Simulation summary

[r²SCAN on HSE06 geometries] c-boron nitride, vacancy on the N sublattice, charge 0, spin 1/2, about D2d symmetry, nucleus: B with 4 N at 1.56 Å, 2.48 Å from the atom with the most spin, mean of 4 alike (remark: in a test radical the isotropic part was over 25% off the all-electron value): isotropic ¹¹B hyperfine coupling constant = 8.38 MHz, b(¹¹B) (A∥ = a + 2b) = 0.87 MHz
[HSE06 hybrid DFT] silicon (Si), defect pair of substitutional B and substitutional In, charge -1, spin 1/2, about C3v symmetry, nucleus: B with 3 Si at 2.04 Å and 1 In at 2.46 Å, part of the defect and with the most spin (remark: in a test radical the isotropic part was over 25% off the all-electron value): isotropic ¹¹B hyperfine coupling constant = 24.6 MHz, b(¹¹B) (A∥ = a + 2b) = 17.6 MHz